First-principles data

GaP (space group F-43m), recoiling Ga atom, bonded to 4 P, 144-atom cell at 0 K, kicked along [-1 -0.72 0.65], 11° from pointing at a bonded neighbour, on a line that passes 0.5 Å from the P atom 2.3 Å ahead by r2SCAN molecular dynamics (remark: not checked against measurements) -> E_stored (relaxed defects, E_PKA = 17.2 eV) 3.04 eV, E_stored (relaxed defects, E_PKA = 18.8 eV) 7.55 eV, E_stored (relaxed defects, E_PKA = 20.6 eV) 7.55 eV